attack of NH3(aq) that breaks the Si–N bond of Si(NH2)3-NHSiH3 (a cluster representing silicon nitride), 3 further explicit waters, etchant at 1 mol/L, associative path
functional: ωB97M-V/SMD//B3LYP-D4
remark: this method missed its lab check
electronic energy of the reactant complex relative to the separated reactants: -42.3 kJ/mol
electronic energy of the first transition state relative to the separated reactants (Si-N forms): -11.8 kJ/mol
electronic energy of the first intermediate relative to the separated reactants (adduct): -18.0 kJ/mol
electronic energy of the second transition state relative to the separated reactants (H transfer): 34.9 kJ/mol
electronic energy of the second intermediate relative to the separated reactants (adduct): 27.0 kJ/mol
electronic energy of the third transition state relative to the separated reactants (Si-N breaks and H transfer): 35.4 kJ/mol

the aqueous cleavage of the Si-N bond of Si(NH2)3-NHSi(NH2)3 (a cluster model of silicon nitride) by OH⁻, 3 further explicit waters, etchant at 1 mol/L, associative path
functional: ωB97M-V/SMD//B3LYP-D4
remark: this method missed its lab check
electronic energy of the reactant complex relative to the separated reactants: -48.1 kJ/mol
electronic energy of the first transition state relative to the separated reactants (Si-O forms): -13.2 kJ/mol
electronic energy of the first intermediate relative to the separated reactants (adduct): -50.2 kJ/mol
electronic energy of the second transition state relative to the separated reactants (H transfer): -44.4 kJ/mol
electronic energy of the second intermediate relative to the separated reactants (adduct): -71.3 kJ/mol
electronic energy of the third transition state relative to the separated reactants (H transfer): -9.7 kJ/mol

aqueous-phase scission of the germanium–oxygen bond in GeH2(SiH3)-OH (a molecular model for SiGe) by HCl, 3 further explicit waters, etchant at 1 mol/L, its parts already together, associative path
functional: ωB97M-V/SMD//B3LYP-D4
remark: this method missed its lab check
electronic energy of the reactant complex relative to the separated reactants: -40.8 kJ/mol
electronic energy of the first transition state relative to the separated reactants (Ge-Cl forms and 2 H transfers): -26.0 kJ/mol
electronic energy of the intermediate relative to the separated reactants (adduct): -59.1 kJ/mol
electronic energy of the product complex relative to the separated reactants: -59.1 kJ/mol

F⁻-induced Si–O scission of Si(NH2)2(OH)-OSiH3 (SiON cluster model) in water, 3 further explicit waters, etchant at 1 mol/L, associative path
functional: ωB97M-V/SMD//B3LYP-D4
remark: this method missed its lab check
electronic energy of the reactant complex relative to the separated reactants: -52.9 kJ/mol
electronic energy of the first transition state relative to the separated reactants (Si-F forms): -22.5 kJ/mol
electronic energy of the intermediate relative to the separated reactants (adduct): -58.2 kJ/mol
electronic energy of the second transition state relative to the separated reactants (Si-O breaks): -6.4 kJ/mol
electronic energy of the product complex relative to the separated reactants: -71.9 kJ/mol

oxidative attack of H2O2 on the Si–Ge bond of the SiH(SiH3)2–GeH3 cluster model of SiGe in water, 3 further explicit waters, etchant at 1 mol/L, multistep oxidation
functional: ωB97M-V/SMD//B3LYP-D4
remark: this method missed its lab check
electronic energy of the reactant complex relative to the separated reactants: -23.4 kJ/mol
electronic energy of the first transition state relative to the separated reactants (Si-O forms and 2 H transfers): 56.5 kJ/mol
electronic energy of the intermediate relative to the separated reactants (adduct): 54.5 kJ/mol
electronic energy of the second transition state relative to the separated reactants (Ge-O forms, Si-Ge breaks, O-O breaks and 2 H transfers): 85.0 kJ/mol
electronic energy of the product complex relative to the separated reactants: -439.0 kJ/mol

breaking of the Ge-Si bond in a cluster model of SiGe, GeH2(OH)-SiH3, on reaction with F⁻ in the aqueous phase, 3 further explicit waters, etchant at 1 mol/L, associative path
functional: ωB97M-V/SMD//B3LYP-D4
remark: this method missed its lab check
electronic energy of the reactant complex relative to the separated reactants: -40.9 kJ/mol
electronic energy of the first intermediate relative to the separated reactants (adduct): -25.7 kJ/mol
electronic energy of the second intermediate relative to the separated reactants (with the bond broken and a new group on the center): 69.4 kJ/mol
electronic energy of the third intermediate relative to the separated reactants (with the bond broken and a new group on the center): 65.6 kJ/mol
electronic energy of the fourth transition state relative to the separated reactants (H transfer): 79.4 kJ/mol
electronic energy of the product complex relative to the separated reactants: -40.0 kJ/mol

the aqueous cleavage of the In-O bond of InF2(H2O)-OIn(OH)2(H2O) (a cluster model of In2O3) by HF2⁻, 3 further explicit waters, etchant at 1 mol/L, a path on which the metal first binds the new group
functional: ωB97M-V/SMD//B3LYP-D4
remark: this method missed its lab check; includes the metal's uptake of water; the metal may hold too few waters; forms with a further bridge, which can be much lower, were left out
electronic energy of the reactant complex relative to the separated reactants: -158.9 kJ/mol
electronic energy of the first transition state relative to the separated reactants (In-F forms): -138.0 kJ/mol
electronic energy of the first intermediate relative to the separated reactants (with the bond whole and a new group other than water on the metal): -192.5 kJ/mol
electronic energy of the second transition state relative to the separated reactants (In-F forms): -148.0 kJ/mol
electronic energy of the second intermediate relative to the separated reactants (with the bond whole and a new group other than water on the metal): -191.2 kJ/mol
electronic energy of the third transition state relative to the separated reactants (In-O breaks): -146.1 kJ/mol

the aqueous cleavage of the Al-F bond of AlF2(H2O)3-F by HF, 3 further explicit waters, etchant at 1 mol/L, a path on which the metal first binds the new group
functional: ωB97M-V/SMD//B3LYP-D4
remark: this method missed its lab check
electronic energy of the reactant complex relative to the separated reactants: -63.7 kJ/mol
electronic energy of the first transition state relative to the separated reactants (Al-F forms and H transfer): -32.1 kJ/mol
electronic energy of the intermediate relative to the separated reactants (with the bond whole and a new group other than water on the metal): -67.1 kJ/mol
electronic energy of the second transition state relative to the separated reactants (Al-F breaks and H transfer): -31.2 kJ/mol
electronic energy of the product complex relative to the separated reactants: -52.0 kJ/mol

aqueous cleavage of the Si-H bond of Si(SiH3)(PH2)(OH)-H (a cluster model of silicon with phosphorus) by F⁻, 3 further explicit waters, etchant at 1 mol/L, associative path
functional: ωB97M-V/SMD//B3LYP-D4
remark: this method missed its lab check
electronic energy of the reactant complex relative to the separated reactants: -47.1 kJ/mol
electronic energy of the first transition state relative to the separated reactants (Si-F forms): -30.8 kJ/mol
electronic energy of the first intermediate relative to the separated reactants (adduct): -49.1 kJ/mol
electronic energy of the second intermediate relative to the separated reactants (with the bond broken and a new group on the center): 29.8 kJ/mol
electronic energy of the third transition state relative to the separated reactants (2 H transfers): 35.8 kJ/mol
electronic energy of the product complex relative to the separated reactants: -89.3 kJ/mol

Ta–O bond cleavage in TaO(OH)2-OTaO(OH)2 (a cluster model of Ta2O5) by H2PO4⁻ in aqueous solution, 3 further explicit waters, etchant at 1 mol/L, a path on which the metal first binds the new group
functional: ωB97M-V/SMD//B3LYP-D4
remark: this method missed its lab check; includes the metal's uptake of water; the metal may hold too few waters; forms with a further bridge, which can be much lower, were left out
electronic energy of the reactant complex relative to the separated reactants: -121.7 kJ/mol
electronic energy of the first transition state relative to the separated reactants (Ta-O forms): -113.8 kJ/mol
electronic energy of the first intermediate relative to the separated reactants (with the bond whole and a new group other than water on the metal): -169.3 kJ/mol
electronic energy of the second transition state relative to the separated reactants (H transfer): -134.4 kJ/mol
electronic energy of the second intermediate relative to the separated reactants (with the bond whole and a new group other than water on the metal): -155.9 kJ/mol
electronic energy of the third transition state relative to the separated reactants (Ta-O breaks): -129.8 kJ/mol

wet-etch reaction in which aqueous OH⁻ cleaves the Si-O bond of SiF3-OPO(OH)2 (a molecular model of phosphosilicate glass), 3 further explicit waters, etchant at 1 mol/L, associative path
functional: ωB97M-V/SMD//B3LYP-D4
remark: this method missed its lab check
electronic energy of the reactant complex relative to the separated reactants: -172.9 kJ/mol
electronic energy of the first transition state relative to the separated reactants (Si-O forms and H transfer): -162.2 kJ/mol
electronic energy of the intermediate relative to the separated reactants (adduct): -218.4 kJ/mol
electronic energy of the second transition state relative to the separated reactants (Si-O breaks): -187.2 kJ/mol
electronic energy of the product complex relative to the separated reactants: -217.1 kJ/mol

the aqueous cleavage of the Si-H bond of Si(GeH3)(SiH3)2-H (a cluster model of SiGe) by HF, 3 further explicit waters, etchant at 1 mol/L, associative path
functional: ωB97M-V/SMD//B3LYP-D4
remark: this method missed its lab check
electronic energy of the reactant complex relative to the separated reactants: -21.4 kJ/mol
electronic energy of the first transition state relative to the separated reactants (Si-F forms and 2 H transfers): 31.3 kJ/mol
electronic energy of the intermediate relative to the separated reactants (adduct): 28.3 kJ/mol
electronic energy of the second transition state relative to the separated reactants (Si-H breaks and H transfer): 47.0 kJ/mol
electronic energy of the product complex relative to the separated reactants: -53.4 kJ/mol